DFT results

compound	symmetry	method	remark	result
UCu2Si2	P4/nmm	r²SCAN	doubtful: it includes the strain energy of another functional's geometry	ΔH_f -0.35 eV/atom
Al2SnO5	Pnnm	PBEsol	-	ΔH_f -2.43 eV/atom
Mg2Al2FeS6	C2/m	PBEsol	-	ΔH_f -1.03 eV/atom
FeTlAl	I4mm	HSE06	-	density of electronic states g(E) within roughly 0.2 eV on either side of the Fermi level 0.283 states/eV per atom; spin polarization ratio near the Fermi energy 15.11 %; largest local spin magnetic moment μ_spin 2.722 μ_B